{"compound": "monoclinic gadolinium pyrosilicate", "space_group": "C2/m", "system": "+1.5% biaxial strain in the (100) plane, other dimensions held", "method": "rigid-ion Morse (force field)", "energy relative to the unstrained cell [meV/atom]": 4.864, "mean in-plane stress, positive in tension [GPa]": 3.683}
{"compound": "magnesite (magnesium carbonate)", "system": "-1.5% uniaxial strain along [1-100]", "method": "DFT-PBEsol", "energy relative to the unstrained cell [meV/atom]": 1.515, "uniaxial stress, positive in tension [GPa]": -3.224}
{"compound": "ZnIn4N4S", "space_group": "R3m", "system": "+2% biaxial strain in the (0001) plane, other dimensions held", "method": "r2SCAN+SOC", "energy relative to the unstrained cell [meV/atom]": 11.81, "mean in-plane stress, positive in tension [GPa]": 5.562}
{"compound": "BaPd2Sn2", "space_group": "C2/m", "system": "+1.6% uniaxial strain along [100]", "method": "MACE-MPA-0 (machine-learned potential)", "energy relative to the unstrained cell [meV/atom]": 0.989, "uniaxial stress, positive in tension [GPa]": 0.744}
{"compound": "tetragonal AgBiOSe", "space_group": "P4/nmm", "system": "-1.5% biaxial strain in the (110) plane", "method": "SevenNet-l3i5+D3(BJ) (machine-learned potential)", "energy relative to the unstrained cell [meV/atom]": 3.502, "mean in-plane stress, positive in tension [GPa]": -2.041}
{"compound": "Ca6ZrSe8", "space_group": "Fm-3m", "system": "-1.2% biaxial strain in the (111) plane", "method": "DFT-r2SCAN", "energy relative to the unstrained cell [meV/atom]": 2.237, "mean in-plane stress, positive in tension [GPa]": -1.115}
{"compound": "tetragonal lead diselenide", "space_group": "I4/mcm", "system": "+0.75% uniaxial strain along [100]", "method": "DFT-r2SCAN", "energy relative to the unstrained cell [meV/atom]": 0.108, "uniaxial stress, positive in tension [GPa]": 0.166}
{"compound": "tetragonal CoPd3", "space_group": "P4/mmm", "system": "+2% biaxial strain in the (001) plane, other dimensions held", "method": "CHGNet 0.3.0 (machine-learned potential)", "energy relative to the unstrained cell [meV/atom]": 10.58, "mean in-plane stress, positive in tension [GPa]": 5.602}
{"compound": "rock-salt strontium selenide", "system": "-1.2% biaxial strain in the (001) plane", "method": "DFT-PBEsol", "energy relative to the unstrained cell [meV/atom]": 3.439, "mean in-plane stress, positive in tension [GPa]": -1.530}
{"compound": "zircon-type ZrSiO4", "system": "+2% biaxial strain in the (110) plane, other dimensions held", "method": "PET-OMat-S+D3(BJ) (machine-learned potential)", "energy relative to the unstrained cell [meV/atom]": 13.40, "mean in-plane stress, positive in tension [GPa]": 9.337}
{"compound": "Ni7Al", "space_group": "I4/mmm", "system": "+1.5% biaxial strain in the (100) plane, other dimensions held", "method": "DFT-HSE06", "remark": "doubtful", "energy relative to the unstrained cell [meV/atom]": 1.924, "mean in-plane stress, positive in tension [GPa]": 4.273}
{"compound": "A15 V3Ge", "space_group": "Pm-3n", "system": "-1.5% uniaxial strain along [001]", "method": "PET-OMAD-S (machine-learned potential)", "energy relative to the unstrained cell [meV/atom]": 1.955, "uniaxial stress, positive in tension [GPa]": -3.288}
{"compound": "rhombohedral In4Al3As2Sb5", "space_group": "R3m", "system": "+1% uniaxial strain along [0001]", "method": "DFT-HSE06", "energy relative to the unstrained cell [meV/atom]": 0.873, "uniaxial stress, positive in tension [GPa]": 0.918}
{"compound": "orthorhombic TiSi3C4", "space_group": "Pmm2", "system": "-0.5% biaxial strain in the (001) plane", "method": "MS1", "energy relative to the unstrained cell [meV/atom]": 0.642, "mean in-plane stress, positive in tension [GPa]": -1.779}
{"compound": "trigonal cesium zirconium chloride", "space_group": "P-3m1", "system": "+1.5% uniaxial strain along [1-100]", "method": "PET-OMAD-S (machine-learned potential)", "energy relative to the unstrained cell [meV/atom]": 0.494, "uniaxial stress, positive in tension [GPa]": 0.346}
{"compound": "tetragonal BaO2", "space_group": "I4/mmm", "system": "+1.2% shear strain between [001] and [110]", "method": "PET-OMat-S+D3(BJ) (machine-learned potential)", "energy relative to the unstrained cell [meV/atom]": 0.217, "shear stress [GPa]": 0.329}